Relaxed structures from a DFT study of the reaction TiBr4* + H* → TiBr3* + HBr* on Al-terminated γ-TiAl(110) precovered with 8.8 H per nm²

They can include metastable forms and reference structures, such as a clean host or a free molecule. Learned potentials proposed many of the starting structures, and made any amorphous part.

A slab (Al48H12Ti36), relaxed in rev-vdW-DF2 with the first 48 atoms held:
96
Lattice="12.1905 0 0 -4.0635 11.2331 0 0 0 25" pbc="T T F"
Al 0 1.404 6
Al 4.064 1.404 6
Al 8.127 1.404 6
Al 0 4.212 6
Al 4.064 4.212 6
Al 8.127 4.212 6
Al 0 7.021 6
Al 4.064 7.021 6
Al 8.127 7.021 6
Al 0 9.829 6
Al 4.064 9.829 6
Al 8.127 9.829 6
Ti 2.032 0 7.404
Ti 6.095 0 7.404
Ti 10.159 0 7.404
Ti 2.032 2.808 7.404
Ti 6.095 2.808 7.404
Ti 10.159 2.808 7.404
Ti -2.032 5.617 7.404
Ti 2.032 5.617 7.404
Ti 6.095 5.617 7.404
Ti -2.032 8.425 7.404
Ti 2.032 8.425 7.404
Ti 6.095 8.425 7.404
Al 0 1.404 8.808
Al 4.064 1.404 8.808
Al 8.127 1.404 8.808
Al 0 4.212 8.808
Al 4.064 4.212 8.808
Al 8.127 4.212 8.808
Al 0 7.021 8.808
Al 4.064 7.021 8.808
Al 8.127 7.021 8.808
Al 0 9.829 8.808
Al 4.064 9.829 8.808
Al 8.127 9.829 8.808
Ti 2.032 0 10.212
Ti 6.095 0 10.212
Ti 10.159 0 10.212
Ti 2.032 2.808 10.212
Ti 6.095 2.808 10.212
Ti 10.159 2.808 10.212
Ti -2.032 5.617 10.212
Ti 2.032 5.617 10.212
Ti 6.095 5.617 10.212
Ti -2.032 8.425 10.212
Ti 2.032 8.425 10.212
Ti 6.095 8.425 10.212
Al -0.014 1.409 11.623
Al 4.094 1.425 11.605
Al 8.117 1.372 11.585
Al -0.035 4.2 11.631
Al 4.095 4.22 11.627
Al 8.137 4.229 11.568
Al -0.02 6.995 11.62
Al 4.066 7.011 11.644
Al 8.142 7.05 11.597
Al -0.006 9.832 11.618
Al 4.055 9.799 11.635
Al 8.148 9.861 11.653
Ti 2.038 2.818 12.979
Ti 6.248 2.861 12.957
Ti 1.935 8.369 13.018
Ti 1.994 11.224 13.024
Ti 2.103 0.059 13.096
Ti 9.999 2.793 13.08
Ti 1.999 5.552 13.063
Ti 6.205 5.636 13.069
Ti 10.043 5.588 13.075
Ti 6.147 8.448 13.076
Ti -2.03 8.453 13.082
Ti 6.045 11.226 13.073
Al -0.015 1.451 14.27
H 2.453 1.502 14.337
Al -0.031 4.155 14.303
H 2.264 4.158 14.336
H 6.256 4.21 14.338
H -1.803 7.008 14.335
Al 3.996 7.035 14.322
Al 8.172 7.07 14.333
Al 3.94 9.768 14.316
Al 7.961 1.34 14.367
H 9.811 1.384 14.372
Al 4.284 1.464 14.404
H 9.962 4.197 14.378
Al 4.132 4.307 14.392
Al 0.077 6.948 14.373
H 6.303 7.049 14.379
Al 0.137 9.815 14.398
H 6.321 9.847 14.372
H -1.773 9.861 14.393
Al 8.111 4.217 14.739
Al 8.183 9.907 14.665
H 4.216 2.957 15.525
H 8.077 4.189 16.343
H 8.192 9.86 16.273
